Simulation summary

With DD-RSH-CAM, we obtain for interstitial W in GaAlSb2 (P-4m2) (an ordered alloy) a r$_{min}$(W–Ga), charge state q = +2 of 2.68 angstrom, a r$_{min}$(W–Ga), charge state q = +1 of 2.67 angstrom and a r$_{min}$(W–Ga), charge state q = 0 of 2.62 angstrom.
Calculations on the reaction F* + H* → HF(g) (recombinative desorption) at two bonded surface atoms (Ge-F and Ge-H) on otherwise H-covered Ge(110) (1.36 nm² cell) with transition-state theory on rev-vdW-DF2//r2SCAN+rVV10 (remark: r2SCAN+rVV10 missed its lab check on barriers) yield a log10(k/s⁻¹) at 300 °C of -2.9, a log10(k/s⁻¹) at 400 °C of -0.5 and a log10(k/s⁻¹) at 500 °C of 1.3.
With r2SCAN, we obtain for an In atom (neighbours O at 2.04, 2.08, 2.18, 2.22 and 2.28 Å; nearest metal Zn at 3.14 Å; 2.27 Å from the defect) at an O vacancy (charge +2; the missing O was bonded to 4 In; nearest metals In at 2.3 Å, In at 2.4 Å, In at 2.5 Å, In at 2.6 Å and Ga at 3.5 Å) in amorphous In-Ga-Zn oxide (In:Ga:Zn = 3:1:2) (remark: not checked against measurements; a learned potential made the glass; without the cell's charged background, about 0.2 eV higher per unit of positive charge; with the core hole its sign may differ) an In 1s XPS binding energy shift (initial-state approximation) referenced to the mean of all In sites in the defect-free film of 0.64 eV and an initial-state In 1s core-level binding energy shift relative to the same atom in the defect-free structure of 0.54 eV.
With HSE06, we obtain for Fe on Ga's site next to Li on Ga's site in wurtzite GaN (P63mc) (charge +1, spin 3, about Cs symmetry, nucleus: Ga with 4 N at 1.93 to 1.96 Å, 3.2 Å from the atom with the most spin, mean of 2 alike, the higher in isotropic coupling's size of 2 such) (remark: may be spin-contaminated; the isotropic part lacks core polarization) a gallium-69 hyperfine parameter along the principal axis of weakest coupling of 12.4 MHz, a gallium-69 hyperfine parameter along the principal axis of second-strongest coupling of 12.7 MHz and a principal value of A(⁶⁹Ga) with the greatest magnitude of 16.9 MHz.
With DD-PBE0 on HSE06 geometries, we obtain for interstitial H (H$_{\mathrm{i}}$) in zinc-blende InP (charge 0, spin 1/2, about C3v symmetry, nucleus: In with 3 P at 2.58 Å, with the most spin) (remark: this charge is never the stable one; the isotropic part lacks core polarization) an isotropic hyperfine coupling constant a$_{iso}$ for ¹¹⁵In of 3393 MHz and a ¹¹⁵In dipolar hyperfine coupling T (A∥ = A$_{iso}$ + 2T) of 102 MHz.
With r2SCAN+rVV10//rev-vdW-DF2, we obtain for the reaction Ru(CH2CHCH2)2(cod)* + O* → Ru(CH2CHCH2)(cod)* + CH2CHCH2O* on Ru(0001) precovered with 7.5 O per nm² (1.59 nm² cell, cod: 1,5-cyclooctadiene) (remark: the same calculation in rev-vdW-DF2 missed its lab check on clean surfaces' barriers; the barrier may be too high, as the path starts above the reactants' lowest state; only an estimate, as no saddle converged; the clean surface's cell may differ in width; the clean surface's value is doubtful) a transition-state energy relative to that on the clean surface, both referenced to the gas phase of 1.20 eV.
Calculations on a Mn atom occupying a Si lattice site (Mn$_{\mathrm{Si}}$) in 3C-SiC (F$\bar{4}$3m, No. 216) (3C polytype, charge 0, spin 3/2, about Cs symmetry, nucleus: C with 3 Si at 1.85 to 1.89 Å and 1 Mn at 1.97 Å, 1.97 Å from the atom with the most spin) with HSE06 yield an isotropic HFCC for ¹³C of -18.2 MHz, a dipolar ¹³C hyperfine coupling constant T (A∥ = a$_{iso}$ + 2T) of -3.42 MHz, a net unpaired spin inside the atomic Voronoi polyhedron of -0.122 electrons, a net s-electron spin within the atom's projector augmented-wave sphere of -0.011 electrons and a PAW-sphere p spin population of the atom of -0.088 electrons.
With TASK, we obtain for interstitial O near the interface of amorphous HfO2 on amorphous In2O3 (2.3 Å into the amorphous In2O3 from interface 2, bonded to 1 In + 1 O at charge +2, bonded to 3 In at charge -2) (remark: one site in one model; a metastable level in HSE06; the glass itself may hold the carrier; the defect moves or rebonds away from this site; not converged with the cell's size; its depth differs with its charge; the same calculation in HSE06 missed its lab check) a 0/-1 trap level above the valence band edge of amorphous In$_{2}$O$_{3}$ of 1.29 eV and a -1/-2 trap level above the valence band edge of amorphous In$_{2}$O$_{3}$ of 1.21 eV.
Calculations on the etch step (*N)SiF3 + Cl(g) → *N• + SiClF3(g) (Cl• breaking the last Si-N back bond, from the Si side; once the site has reacted with 2 HF) on β-Si$_{3}$N$_{4}$(0001) surface terminated with 6.0 F and 6.0 NH per nm² (simulation cell with a 1.50 nm² cross-section parallel to the surface) with transition-state theory on RPBE//r2SCAN+rVV10 (remark: r2SCAN+rVV10 missed its lab check on barriers; semilocal DFT tends to lower or remove radicals' barriers; without the halogen atom's spin-orbit coupling) yield a log10 of the reaction rate per free site (s⁻¹) from the gas at 1 Torr and 25 °C of 1.9, a log10 of the reaction rate per free site (s⁻¹) from the gas at 1 Torr and 250 °C of 2.7 and a log10 of the reaction rate per free site (s⁻¹) from the gas at 1 Torr and 600 °C of 3.1.
With r2SCAN, we obtain for an In atom (bonded to 6 O; to 7 O without the defect; 3.50 Å from the defect) at an O vacancy with one H 2.1 Å away (charge -1; as H on metal; the missing O was bonded to 3 In; the metals nearest to the vacant site are In at 1.7 Å, In at 1.8 Å, In at 2.2 Å, In at 3.6 Å and In at 3.9 Å) in amorphous In-Zn-O with In:Zn = 5:1 (remark: such values missed their lab check, which had only other elements; a learned potential made the glass; the structure isn't a minimum in HSE06; metals trap two of the electrons, and in HSE06 such forms are almost never as stable as charge +1) a C_Q(¹¹⁵In) of 183 MHz and a η (EFG) of 0.53.
Calculations on the gas-phase dissociative electron attachment e⁻ + Sc(NMe2)2(OH) → Sc(NMe2)2 + OH⁻ with r2SCAN-D4//ωB97X-D3(BJ) (remark: not checked against measurements) yield a thermodynamic threshold (T = 0 K) of 3.79 eV.
Calculations on an O vacancy with added 2 H near the interface of orthorhombic HfO2(100) on amorphous SiO2 (0.3 Å into the orthorhombic HfO2 from interface 1) with HISS (remark: one site in one model; not checked against measurements) yield an E$_{bind}$(2 H) referenced to free atoms, positive for binding, q = 0 for both initial and final states of 5.11 eV and a binding energy (positive if bound) relative to 2 free H atoms (Fermi level at the CBM of orthorhombic HfO2) of 2.90 eV.
With PBEsol, we obtain for the band of the Ru-C stretch of CH bonded to two C and Ru (the higher in wavenumber of 2 such; 2 modes per cell) at the reacting site before the step O-H* + O-Ru(EtCp)* → (O)2Ru* + EtCpH (earlier: Ru(EtCp)(dmpd) binds at O-H and loses dmpd as Hdmpd; dmpd = 2,4-dimethylpentadienyl) on amorphous SiO2 with 4.1 OH per nm² (1.5 nm² cell) (remark: such values missed their lab check in r2SCAN+rVV10; one small patch, and a learned potential made the glass; less sure, as it couples to atoms that were held) an intensity-weighted mean harmonic frequency of 496 cm-1.
With HSE06, we obtain for the Ga–Se complex (Ga$_{\mathrm{Si}}$–Se$_{\mathrm{Si}}$) in diamond cubic Si (charge 0, spin 1/2, about C3v symmetry, nucleus: Si with 4 Si at 2.36 Å, 5.84 Å from the atom with the most spin, mean of 3 alike) (remark: probably depends on the cell's size) a net unpaired spin inside the atomic Voronoi polyhedron of 0.004 electrons, a net s-electron spin within the atom's projector augmented-wave sphere of 0.002 electrons and a PAW-sphere p spin population of the atom of 0.001 electrons.
Calculations on a Sc atom occupying a Zr lattice site (Sc$_{\mathrm{Zr}}$) in m-ZrO$_{2}$ (charge +1, spin 1, about C1 symmetry, nucleus: Zr with 7 O at 2.06 to 2.25 Å, 2.19 Å from the atom with the most spin) with DD-PBE0 on HSE06 geometries (remark: a lower, rearranged state exists) yield a quadrupole interaction constant eQV_zz/h for zirconium-91 of -25.5 MHz and a net unpaired spin inside the atomic Voronoi polyhedron of -0.012 electrons.
With HSE06 on r2SCAN geometries, we obtain for a Zn atom (bonded to 3 O and 1 H; to 4 O without the defect; 1.71 Å from the defect) at an O vacancy holding one H (charge +1; as H on metal; the missing O was bonded to 1 In and 3 Zn; nearest metals Zn at 1.7 Å, Zn at 2.0 Å, Zn at 2.3 Å, In at 2.8 Å and In at 3.1 Å) in amorphous In-Zn oxide (In:Zn = 1:2) (remark: such values missed their lab check; a learned potential made the glass; includes a lasting rearrangement of the glass) a ⁶⁷Zn quadrupolar coupling constant C_Q of 14.2 MHz.
With HSE06, we obtain for C on B's site next to Mg on B's site in h-BN (P63/mmc) (at the measured lattice, charge +1, spin 1/2, about C1 symmetry, nucleus: N with 2 B at 1.42 to 1.43 Å and 1 Mg at 1.97 Å, with the most spin) a PAW-sphere p spin population of the atom of 0.399 electrons.
Calculations on an ordered monolayer of the phosphonic acid C11H25O3P (R-PO(OH)2 → RPO3H* + ½ H2, R = undecyl) on bare Al(111) with rev-vdW-DF2 (remark: this kind of calculation missed its lab check) yield a molecular areal density of lowest energy per molecule (candidates 3.63, 4.15 and 4.84) of 4.15 molecules/nm².
With ωB97X-D3(BJ), we obtain for the transition state of the gas-phase protolysis Rh(C2H4)2Cp + CH3CH2OH → Rh(CH3CH2O)(C2H4)2 + CpH (via the spin-singlet route) a length of the forming H–C bond of 1.23 angstrom and a BO_Mayer(H–C) of the forming bond of 0.67.
With r2SCAN+rVV10 on rescaled r2SCAN geometries, we obtain for the V_B–C complex in hexagonal titanium boride (TiB$_{2}$) (P6/mmm, No. 191) (3 B in the C coordination shell, counting B vacancy formation relative to pure B, C supplied by CH$_{4}$ with loss of H$_{2}$) (remark: not checked against measurements) an energy of solution ΔE$_{sol}$ (ZPE not included) of 2.72 eV and a solution energy with zero-point vibrational energy (ZPVE) evaluated at the r2SCAN level of 2.16 eV.
Calculations on an O vacancy near the interface of amorphous La2O3 on amorphous SiO2 (0.3 Å into the amorphous SiO2 from interface 1, at a site bonded to 2 La + 1 Si) with r2SCAN (remark: one site in one model; not converged with the cell's size; the same calculation in HSE06 missed its lab check) yield a +2/0 trap level above the valence band edge of amorphous La$_{2}$O$_{3}$ of 1.79 eV.
Calculations on the etch step (*N)(*O)2SiF + HF(g) → (*N)(*O)SiF2 + *OH (HF breaking the Si-O back bond) on amorphous Si2N2O with 1.7 NH2, 3.4 OH and 3.4 NH per nm² (at the Si that starts bonded to F at 1.59, O at 1.62, O at 1.62 and N at 1.70 Å, whose 1.62 Å bond breaks, 1.18 nm² cell) with r2SCAN+rVV10 (remark: its edge-sharing tetrahedra may be unusually reactive; one patch of a glass that a learned potential made; one site of one small amorphous model; the surface is metastable, as it has a lower form) yield a vibrational zero-point correction to the product energy with respect to the infinitely separated reactants of 0.10 eV.
Calculations on the ligand transfer F* + SiFCl3 → Cl* + SiF2Cl2, which hands Cl to a top La atom (originally bonded to 9 F) on LaF$_{3}$(0001) (simulation cell with a 1.33 nm² cross-section parallel to the surface) with transition-state theory on r2SCAN+rVV10 (remark: this method missed its lab check on barriers; a lower path may exist; other bonds change too) yield a log10 of the reaction rate per free site (s⁻¹) from the gas at 1 Torr and 150 °C of 3.5, a log10 of the reaction rate per free site (s⁻¹) from the gas at 1 Torr and 250 °C of 2.9, a log10 of the reaction rate per free site (s⁻¹) from the gas at 1 Torr and 350 °C of 2.6, a log10 of the rate coefficient in s⁻¹ for crossing the activation barrier from the adsorbed state, 150 °C of 7.3, a log10 of the rate coefficient in s⁻¹ for crossing the activation barrier from the adsorbed state, 250 °C of 8.3 and a log10 of the rate coefficient in s⁻¹ for crossing the activation barrier from the adsorbed state, 350 °C of 9.0.
Calculations on the aqueous oxidation of the In-P bond of In(OH)2(H2O)-PH2 (a cluster model of InP) by H2O2 (2 further explicit waters, etchant at 1 mol/L, multistep oxidation) with r2SCAN-D4/SMD//B3LYP-D4 (remark: this method missed its lab check; no saddle was found, so a constrained structure stands in for it; includes the metal's uptake of water; the metal may hold too few waters) yield a Gibbs free energy change ΔG on going from the separated reactants to the second TS (In–O bond formation) at 25 °C of -320.8 kJ/mol.
With ωB97M-V/SMD//B3LYP-D4, we obtain for the seventh transition state in the aqueous cleavage of the Si-N bond of SiF3-NHSi(OH)3 (a cluster model of silicon nitride) by water (helped by H3PO4) (3 further explicit waters, etchant at 1 mol/L, associative path; at this point: Si-N breaks) a WBI of the Si–N bond to the leaving group of 0.16, a partial charge on the central Si from IAO population analysis of 2.08 e and a q$_{IAO}$(leaving N) of -1.02 e.
Calculations on the S–Zn complex (S$_{\mathrm{N}}$–Zn$_{\mathrm{Al}}$) in 2H-AlN (charge +1, spin 1/2, about Cs symmetry, nucleus: N with 4 Al at 1.89 to 1.90 Å, 2.91 Å from the atom with the most spin, mean of 2 alike) with PBEsol on HSE06 geometries yield a ¹⁴N isotropic hyperfine coupling constant of 1.59 MHz, a ¹⁴N dipolar HFCC A$_{dip}$ (A∥ = A$_{iso}$ + 2A_dip) of 2.66 MHz, a quadrupolar coupling constant C$_{Q}$ for nitrogen-14 of 0.29 MHz and a net unpaired spin inside the atomic Voronoi polyhedron of 0.051 electrons.
With transition-state theory on r2SCAN+rVV10, we obtain for the reaction Ga-O + CH3OH → Ga-OCH3 + H-O of one molecule with one Ga-O bond in amorphous InGaZnO4 (at one 1.84 Å bond picked for a low product, with the attacked Ga bonded to 4 O, and the leaving O to 2 Ga and 1 Zn at angles of 111° and 123° to the bond) (remark: not checked against measurements; a learned potential made the glass; other bonds change too; the search is unsure in glasses with a metal; includes the molecule's move from another atom, where it may react more easily; rough, as the saddle's unstable mode wasn't resolved; no tunnelling or back reaction) an intrinsic rate constant at 400 °C with the molecule in place at the bond (log10 of the value in s⁻¹) of 7.7 and an intrinsic rate constant at 900 °C with the molecule in place at the bond (log10 of the value in s⁻¹) of 10.0.
Calculations on the reaction Hf(cyclo[CCHCHCHCH])CpCl* → Hf(cyclo[CCHCHCHCH])Cl* + (Cp)* on Hf/N-terminated HfN(100) with rev-vdW-DF2 (remark: this method puts whole depositions too far uphill) yield a Δ$_{r}$E for separately adsorbed species of 0.22 eV.
Calculations on the reaction TiCpCl3* → TiCpCl2* + Cl* on Si/Ti-terminated Ti5Si3(0001) with harmonic transition-state theory on optB88-vdW//rev-vdW-DF2 (remark: the same calculation in rev-vdW-DF2 missed its lab check on barriers; the program warned about an electronic state; an adsorbate's ring lies on the surface, and has nearly left its metal; the path may rise further; it probably has a faster way to split; only an estimate, as no saddle converged) yield a log₁₀(k_−1/s⁻¹), reverse step, per site with θ = 1 for each reacting adsorbate, T = 300 °C of -9.1.
With HSE06, we obtain for an O vacancy with added F near the interface of orthorhombic Hf$_{0.5}$Zr$_{0.5}$O$_{2}$(100) on amorphous SiO$_{2}$ (orthorhombic Hf$_{0.5}$Zr$_{0.5}$O$_{2}$ side, distance to interface 1 = 1.8 Å) (remark: one site in one model) a net spin magnetic moment in charge state +1 of 0.00 μB, a nearest-neighbour distance of the F atom (F–Hf), q = +1 of 2.119 angstrom and an IAO atomic charge of F for the defect in charge state +1 of -0.50 e.
With CCSD(T)//ωB97X-D3(BJ), we obtain for the gas-phase dissociative electron attachment e⁻ + CuCp(N2) → CuCp⁻ + N2 (remark: not checked against measurements; some of this molecule's thresholds have a large triples correction; a structure keeps a stray imaginary mode) a thermodynamic threshold (T = 0 K) of 0.47 eV.
With r2SCAN-D4/SMD//B3LYP-D4, we obtain for the aqueous oxidation of the Si-P bond of SiH2(OH)-PH2 (a cluster model of phosphorus-doped silicon) by ClO⁻ (3 further explicit waters, etchant at 1 mol/L, multistep oxidation) (remark: this method missed its lab check) a relative Gibbs energy of the pre-reactive complex (25 °C, separated reactants as zero) of 9.8 kJ/mol, a relative Gibbs energy of TS1 (Si-O formation, 25 °C, separated reactants taken as zero) of 31.0 kJ/mol, a free energy of the adduct intermediate relative to the isolated reactants at 25 °C of 23.3 kJ/mol, a Gibbs energy of TS II relative to the separated reactants, P–O bond formation, Si–P bond cleavage and O–Cl bond cleavage, 25 °C of 16.9 kJ/mol and a Gibbs free energy of the product complex relative to the separated reactants at 25 °C of -383.8 kJ/mol.